Simulation summary

| compound | symmetry | system | method | remark | result | lab value |
|---|---|---|---|---|---|---|
| InLu3S6 | #148 | - | DFT-r2SCAN | - | calculated band gap 2.22 eV | - |
| Cu2MoSe4 | I-42m | V substituting for Mo, 1 in 5 | r2SCAN+rVV10 | - | lattice constant a 5.498 Å; lattice constant c 10.67 Å; mean distance from the doped site to its 4 nearest neighbours 2.306 Å; change in volume per atom -0.703 % | - |
| InAl2BP4 | R3m | - | HISS | - | calculated widest gap near the Fermi level 1.224 eV; calculated gap between filled and empty levels 1.224 eV | - |
| Cu2YMg2Ge2 | #166 | - | DFT-PBEsol | - | density of states within about 0.4 eV of the Fermi level 0.224 states/eV per atom | - |
| ZnAs2F12 | P-1 | sheet, 1 layer | r2SCAN+D3(BJ) | - | formation energy -2.32 eV per atom | - |
| ScY3La2Te6 | #12 | bismuth dopant on an yttrium site (site 2 of 2), 16.7% Bi substitution | DFT-PBEsol | - | lattice constant a 19.38 Å; lattice constant b 4.369 Å; lattice constant c 8.608 Å; mean distance from the doped site to its 6 nearest neighbours 3.232 Å; change in volume per atom 2.144 % | - |
| (11-20) PbCs2F6 surface | #164 | 9.6 Å thick film | HSEsol | - | electron affinity 3.98 eV | - |
| (001) Zn2Fe surface | #141 | 21.8 Å thick film | MACE-MPA-0 (machine-learned potential) | - | surface energy 1.59 J/m² | - |
| Cd5MgS2Se4 | #146 | arsenic dopant on a selenium site (next to 3 Cd and 1 Mg), 1/8 substitution | PET-OMat-S (machine-learned potential) | - | substitution energy 2.00 eV | - |
| fcc iron | - | - | PBEsol+SOC | - | density of states within about 0.4 eV of the Fermi level 1.297 states/eV per atom; largest spin moment on one atom 2.610 μB; largest orbital moment on one atom, in size 0.072 μB | ordered moment = 0.7 μB (γ, for Fe, neutron diffraction) |
| SnS2 | Fd-3m | I substituting for S, 1 in 32 | DFT-r2SCAN | doubtful | substitution energy 0.62 eV | - |
| Pt5Pd3 | P4/mmm | (110) surface, 9.8 Å film | BEEF-vdW | - | work function 5.61 eV | - |
| (100) Rh2Mg2Si surface | #127 | 9.1 Å thick film | DFT-r2SCAN | - | surface energy 1.94 J/m² | - |
| (010) AlMo3V3 surface | #2 | 11.3 Å thick film | DFT-HSE06 | - | calculated band gap 0.00 eV | - |
| InAl3P4 | R3m | neutral P vacancy (site 2 of 4), 32-atom cell | DFT-HSE06 | doubtful | calculated widest gap near the Fermi level 0.607 eV; net spin moment of the cell 0.250 μB; largest spin moment on one atom 0.020 μB | - |
| SnSc4Se2S | #74 | - | DFT-HSE06 | - | volume 20.9 Å³ per atom | - |
| Hf2Co6B | Fm-3m | (111) surface, 12.9 Å film | DFT-PBEsol | - | magnetic moment 0.34 μB per atom | - |
| Ru2PuSi2 | #139 | indium dopant on a silicon site, 1/10 substitution | DFT (LDA) | - | density of states within about 0.4 eV of the Fermi level 1.781 states/eV per atom; spin polarisation near the Fermi level 69.33 %; net spin moment of the cell 25.05 μB; largest spin moment on one atom 4.736 μB | - |
| (100) GaRh3 surface | #59 | 6.6 Å thick film | rev-vdW-DF2 | - | density of states within about 0.2 eV of the Fermi level 1.220 states/eV per atom | - |
| (100) Cu5Ni4Co surface | #12 | 6.2 Å thick film | DFT-PBEsol | - | surface energy 2.29 J/m² | - |
| CaNi4Ge6 | I-42m | - | DFT-PBEsol | - | lowest optical phonon at the zone centre (negative if imaginary) 55.49 cm⁻¹ | - |
| (001) Au2Tm surface | #139 | 4.5 Å thick film | TASK | - | density of states within about 0.2 eV of the Fermi level 2.179 states/eV per atom; spin polarisation near the Fermi level -93.28 %; largest spin moment on one atom 1.311 μB | - |
| (11-20) Al3Cu2Rh surface | #164 | 8.4 Å thick film | DFT-HSE06 | - | work function 4.69 eV | - |
| Sr2SnO4 | Fddd | - | rigid-ion Morse (force field) | - | shear modulus (Hill average) 13.81 GPa; Young's modulus (Hill average) 38.27 GPa; Poisson's ratio (Hill average) 0.385; longitudinal speed of sound in a polycrystal 4.000 km/s; transverse speed of sound in a polycrystal 1.728 km/s; elastic Debye temperature 220.3 K | - |